First-principles data

crystal, symmetry, case, theory, remark, eQV_zz/h at the ¹⁷O nucleus [MHz], spin density integrated over the atom's Voronoi cell [electrons]
ferroelectric orthorhombic HfO2, -, "Ti-H pair (Ti_Hf–H_i), charge -3, spin 1, about C1 symmetry, nucleus: O with 2 Hf at 1.99 to 2.06 Å and 1 Ti at 2.21 Å, 2.21 Å from the atom with the most spin", r2SCAN on HSE06 geometries, the electron may be partly the host's own, 1.24, 0.035
corundum (Al2O3), -, "Y-Y pair (YAl–YAl), charge +2, spin 1, about C1 symmetry, nucleus: O with 4 Al at 1.88 to 2.02 Å, 2.46 Å from the atom with the most spin", r2SCAN on HSE06 geometries, -, -0.95, 0.128
monoclinic ZrO2, "P21/c, no. 14", "N-Y pair (NO–YZr), charge -1, spin 1/2, on the O site with 4 Zr at a mean 2.21 Å, about C1 symmetry, nucleus: O with 3 Zr at 2.05 to 2.17 Å, 2.85 Å from the atom with the most spin", r2SCAN on HSE06 geometries, this charge is never the stable one, -0.52, 0.032
beta-Ga2O3, -, "C-vacancy pair (CO–VO), charge -1, spin 1/2, on the O site with 3 Ga at a mean 1.91 Å and the O site with 4 Ga at a mean 2.01 Å, about Cs symmetry, nucleus: O with 3 Ga at 1.89 to 1.93 Å, 7.4 Å from the atom with the most spin", r2SCAN on HSE06 geometries, this charge is never the stable one, 5.31, 0.005